[PBEsol] KBiHfTiO6 [F-43m, No. 216] (remark: doubtful): electron effective mass m* = 0.28 mₑ